Calculated properties

Calculations on the S-vacancy pair (S$_{\mathrm{C}}$–V$_{\mathrm{C}}$) in 4H-silicon carbide (4H, q = +1, Cs symmetry) with HSE06 at r2SCAN's lattice yield an interatomic distance d_S–Si from the defect S, averaged over 3 adjacent Si atoms of 2.157 angstrom.